First-principles data

Ga4TiO8 (C2/m), holes / r2SCAN with spin–orbit coupling (remark: The holes are so heavy that they may hop rather than move in bands, which the calculation assumes) / thermopower at 600 K for a doping level of 1e+18 cm⁻³ 804 μV K⁻¹ / thermopower at 600 K for a doping level of 1e+19 cm⁻³ 606 μV K⁻¹ / thermopower at 600 K for a doping level of 1e+20 cm⁻³ 409 μV K⁻¹ / thermopower at 600 K for a doping level of 1e+21 cm⁻³ 220 μV K⁻¹
Cr2ZrO8 (P-3m1, #164), conduction-band electrons / r2SCAN with spin–orbit coupling / thermopower at 600 K for a doping level of 1e+18 cm⁻³ -714 μV K⁻¹ / thermopower at 600 K for a doping level of 1e+19 cm⁻³ -516 μV K⁻¹ / thermopower at 600 K for a doping level of 1e+20 cm⁻³ -321 μV K⁻¹ / thermopower at 600 K for a doping level of 1e+21 cm⁻³ -142 μV K⁻¹
brannerite-type zinc metavanadate, conduction-band electrons / r2SCAN with spin–orbit coupling / thermopower at 600 K for a doping level of 1e+18 cm⁻³ -860 μV K⁻¹ / thermopower at 600 K for a doping level of 1e+19 cm⁻³ -661 μV K⁻¹ / thermopower at 600 K for a doping level of 1e+20 cm⁻³ -463 μV K⁻¹ / thermopower at 600 K for a doping level of 1e+21 cm⁻³ -267 μV K⁻¹
HgCd2SeS2 (Cmc21, #36), conduction-band electrons / HSE06 with spin–orbit coupling / thermopower at 600 K for a doping level of 1e+18 cm⁻³ -318 μV K⁻¹ / thermopower at 600 K for a doping level of 1e+19 cm⁻³ -142 μV K⁻¹ / thermopower at 600 K for a doping level of 1e+20 cm⁻³ -44 μV K⁻¹
Ag2CdSnSe3S (Cm, #8), conduction-band electrons / HSE06 with spin–orbit coupling / thermopower at 600 K for a doping level of 1e+18 cm⁻³ -313 μV K⁻¹ / thermopower at 600 K for a doping level of 1e+19 cm⁻³ -140 μV K⁻¹ / thermopower at 600 K for a doping level of 1e+20 cm⁻³ -46 μV K⁻¹
molybdenum disulfide (MoS2) (P-6m2, #187), conduction-band electrons / r2SCAN with spin–orbit coupling / thermopower at 600 K for a doping level of 1e+18 cm⁻³ -714 μV K⁻¹ / thermopower at 600 K for a doping level of 1e+19 cm⁻³ -516 μV K⁻¹ / thermopower at 600 K for a doping level of 1e+20 cm⁻³ -320 μV K⁻¹ / thermopower at 600 K for a doping level of 1e+21 cm⁻³ -145 μV K⁻¹
Zn2InTaN4 (Pmn21, #31), conduction-band electrons / HSE06 with spin–orbit coupling / thermopower at 600 K for a doping level of 1e+18 cm⁻³ -504 μV K⁻¹ / thermopower at 600 K for a doping level of 1e+19 cm⁻³ -308 μV K⁻¹ / thermopower at 600 K for a doping level of 1e+20 cm⁻³ -131 μV K⁻¹
NaCl-type praseodymium phosphide, conduction-band electrons / hybrid DFT (HSE06) / thermopower at 600 K for a doping level of 1e+18 cm⁻³ -6 μV K⁻¹ / thermopower at 600 K for a doping level of 1e+19 cm⁻³ -7 μV K⁻¹ / thermopower at 600 K for a doping level of 1e+20 cm⁻³ -13 μV K⁻¹ / thermopower at 600 K for a doping level of 1e+21 cm⁻³ -33 μV K⁻¹
ordered In0.125Al0.875N (Cm, #8), holes / HSE06 with spin–orbit coupling / thermopower at 600 K for a doping level of 1e+18 cm⁻³ 784 μV K⁻¹ / thermopower at 600 K for a doping level of 1e+19 cm⁻³ 586 μV K⁻¹ / thermopower at 600 K for a doping level of 1e+20 cm⁻³ 390 μV K⁻¹ / thermopower at 600 K for a doping level of 1e+21 cm⁻³ 207 μV K⁻¹
indium(III) telluride (In2Te3) (Imm2, #44), conduction-band electrons / r2SCAN with spin–orbit coupling (remark: The undoped crystal's own electrons and holes change the coefficient by 10 μV/K or more up to 10¹⁹ per cm³ at 900 K, and the second set's often at heavier doping and lower temperature too. Those values hang on the gap, and on giving electrons and holes the same relaxation time. r2SCAN usually makes a gap too narrow. HSE06 gives these bands a gap of 0.86 eV) / thermopower at 600 K for a doping level of 1e+18 cm⁻³ -394 μV K⁻¹ / thermopower at 600 K for a doping level of 1e+19 cm⁻³ -246 μV K⁻¹ / thermopower at 600 K for a doping level of 1e+20 cm⁻³ -174 μV K⁻¹ / thermopower at 600 K for a doping level of 1e+21 cm⁻³ -79 μV K⁻¹
BaNb2O4 (Pbcm), holes / HSE06 with spin–orbit coupling / thermopower at 600 K for a doping level of 1e+18 cm⁻³ 517 μV K⁻¹ / thermopower at 600 K for a doping level of 1e+19 cm⁻³ 321 μV K⁻¹ / thermopower at 600 K for a doping level of 1e+20 cm⁻³ 144 μV K⁻¹ / thermopower at 600 K for a doping level of 1e+21 cm⁻³ 48 μV K⁻¹
SnTa2O6 (C2/m), holes / HSE06 with spin–orbit coupling / thermopower at 600 K for a doping level of 1e+18 cm⁻³ 731 μV K⁻¹ / thermopower at 600 K for a doping level of 1e+19 cm⁻³ 532 μV K⁻¹ / thermopower at 600 K for a doping level of 1e+20 cm⁻³ 335 μV K⁻¹ / thermopower at 600 K for a doping level of 1e+21 cm⁻³ 147 μV K⁻¹